Computed values

Within r²SCAN+rVV10, lithium selenate (space group P2_1/c, no. 14) is found to have an effective mass of electrons of 0.72 m0.
Within rev-vdW-DF2, an isolated sheet of gamma-indium(II) selenide (space group R3m, no. 160) (2L) is found to have an effective mass of electrons of 0.15 m0.
ZrGeSi4O12 (space group C222) was studied in GGA-PBE, where its effective mass of electrons equals 0.71 m0.
aluminum orthotantalate (space group Cmmm, no. 65) was studied in GGA-PBEsol, where its effective mass of electrons equals 0.82 m0.
NaLi3PbO4 (sodium lithium lead oxide) (space group P-1, no. 2) was studied in r²SCAN, where its effective mass of electrons equals 0.40 m0.
Cl3 Cs2 I3 Mg2 (space group Pm, no. 6) was studied in GGA-PBEsol, where its effective mass of electrons equals 0.31 m0.
ordered AlP0.5As0.5 (space group R3m, no. 160) was studied in revTPSS, where its effective mass of electrons equals 0.31 m0.
Cs2H4AsPO8 (space group Pm) was studied in GGA-PBE, where its effective mass of electrons equals 0.64 m0.
Within r²SCAN, Pb6S5Se (space group C2/m) (remark: doubtful) is found to have an effective mass of electrons of 0.16 m0.
Ca4PAsI2 (space group C2/m) was studied in GGA-PBE (remark: doubtful), where its effective mass of electrons equals 0.48 m0.
Within PBE+D3, Cd2 Se3 Te1 Zn2 (space group Fmm2, no. 42) is found to have an effective mass of electrons of 0.06 m0.
ScSb3Se2Te4 (space group Pm) was studied in LDA, where its effective mass of electrons equals 0.26 m0.
Within r²SCAN, Ag1 Ga1 Mg2 S2 Se2 (space group Pmn2_1, no. 31) is found to have an effective mass of electrons of 0.21 m0.
A sheet of GeP (space group C2/m) (2 layers) was studied in PBE+D3(BJ) (remark: doubtful: the k-mesh, or the interpolation on it, may be too coarse), where its effective mass of electrons equals 0.31 m0.
ordered Mg0.25Zn0.75F2 (space group Immm, no. 71) was studied in GGA-PBEsol, where its effective mass of electrons equals 0.46 m0.
Within LDA, an isolated sheet of Mo1 S7 Te1 W3 (space group Cm, no. 8) (1L) is found to have an effective mass of electrons of 0.40 m0.